Computed values

According to HSE, F on S's site in CdAl4Sb4S in R3m has a (+/−) CTL above the VBM of 1.07 eV and a (+/−) CTL below the CBM of 0.28 eV.

At the r²SCAN+rVV10 with HSE06 band edges level, nickel on the bismuth site in tetradymite-type Bi$_{2}$TeSe$_{2}$ (remark: further charges may be stable) shows a (+/−) CTL above the VBM of 0.21 eV, a (+/−) CTL below the CBM of 0.98 eV, a (−/3−) CTL above the VBM of 1.13 eV and a (−/3−) CTL below the CBM of 0.06 eV.

According to r²SCAN with HSE06 band edges, interstitial Sr in scheelite SrWO4 in I41/a (remark: further charges may be stable) has a (2+/+) CTL above the VBM of 4.04 eV, a (2+/+) CTL below the CBM of 2.00 eV, a (+/0) CTL above the VBM of 4.82 eV and a donor ionization energy (+/0) of 1.22 eV.

At the DD-RSH-CAM level, arsenic on the sulfur site in triclinic NbS$_{3}$ (on the 2i (0.04, 0.13, 0.84) site) shows a (+/0) CTL above the VBM of 0.51 eV, a donor ionization energy (+/0) of 0.60 eV, an acceptor ionization energy (0/−) of 0.98 eV and a (0/−) CTL below the CBM of 0.13 eV.